Calculated properties

amorphous InGaZnO$_{4}$ with a low mass density of 5.24 g cm⁻³, O atom (bonded to 1 In and 2 Ga; 2.91 Å from the defect) at interstitial H (charge -1; as H on metal; nearest metals Ga at 1.6 Å, Zn at 1.7 Å, In at 3.3 Å, Ga at 3.4 Å and In at 3.4 Å) by LAK on r2SCAN geometries (remark: such values missed their lab check; a learned potential made the glass; usually not the lowest form at this charge) → ¹⁷O C_Q 4.54 MHz
amorphous indium gallium zinc oxide with an atomic ratio of In:Ga:Zn = 2:1:2, O atom (bonded to 1 In, 1 Ga and 2 Zn; 3.89 Å from the defect) at an O vacancy (charge 0; the missing O was bonded to 2 Ga and 1 Zn; nearest metals Ga at 1.4 Å, Ga at 1.7 Å, Zn at 2.0 Å, Zn at 3.0 Å and In at 3.2 Å) by r2SCAN (remark: such values missed their lab check; a learned potential made the glass) → ¹⁷O C_Q 3.52 MHz, quadrupole asymmetry parameter η 0.72